crystal, symmetry, system, functional, remark, result, lab value
PbSiGe2, R3m, -, GGA-PBE, -, formation energy per atom 0.24 eV atom⁻¹, -
AsCuO6Sr2, Fm-3m, -, LDA, -, average DOS within approximately ±0.2 eV of the Fermi level 0.541 states/eV per atom, -
Ge3Si3N8, P-6, -1.5% biaxial strain in the (0001) plane, GGA-PBE, doubtful, harmonic average of the effective mass of holes over crystal directions 1.415 m0, -
cubic perovskite CaO3Sn, Pm-3m, -, AM05, without LO-TO splitting, highest optical phonon frequency at Γ 732 cm-1, -
HfZrSe4, -, "sheet, +1.6% biaxial strain in its plane", r²SCAN, -, electron affinity (EA) 5.03 eV, -
Ca2FeNbO6, Pmm2, -, PET-OMat-S (machine-learned potential), -, bulk modulus 95 GPa, -
titanium silicide (TiSi), Cmmm, -2% uniaxial strain along [001], GGA-PBEsol, -, minimum optical phonon frequency ω_min at the Γ point (imaginary modes negative) 159.2 cm-1, -
ordered Hf0.5Zr0.25Ti0.25O2, I-42m, +2% uniaxial strain along [110], GGA-PBEsol, -, calculated band gap 3.29 eV, -
sodium strontium tantalum sulfide (NaSr2TaS6), Fm-3m, -, GGA-PBEsol, -, mass per unit volume 4.037 g/cm3; average nearest-neighbor distance ⟨dNN⟩ 2.614 Å; a-axis lattice constant 9.797 Å; mean distance between the tantalum site and the 6 closest atoms 2.385 Å, -
TiNi2Al, Fm-3m, -, r²SCAN, -, formation energy per atom -0.64 eV atom⁻¹, -
Ni-Ag compound NiAg9, P-6m2, -, GGA-PBEsol, -, net magnetic moment μ 0.02 μB per atom, -
S4SbV, P63/mmc, -, optB86b-vdW, -, average DOS within approximately ±0.4 eV of the Fermi level 0.607 states/eV per atom; DOS spin polarization near EF 37.80 %; largest single-site spin moment (m_max) 0.986 Bohr magnetons, -
Rh5B4, P63/mmc, -, GGA-PBEsol, -, a-axis lattice constant 3.314 Å; c lattice constant 20.09 Å; mass per unit volume 9.696 g/cm3; average nearest-neighbor distance ⟨dNN⟩ 2.119 Å; d_min(Rh–first shell) 2.068 Å; longest Rh bond length in the first coordination shell 2.274 Å, "a = 3.306, c = 20.394 Å (hexagonal), density = 9.6 g/cm³ (hexagonal, theoretical density from lattice)"
C3NTi4, R-3m, -, WC, -, calculated band gap 0.00 eV, -
AlAsBN, P-6m2, at 4.5 GPa, PBE+D3, without LO-TO splitting, highest optical phonon frequency at Γ 977 cm-1, -
BC3Mo6, Amm2, -, PET-OMat-S (machine-learned potential), -, atomic volume 11.2 Å3/atom, -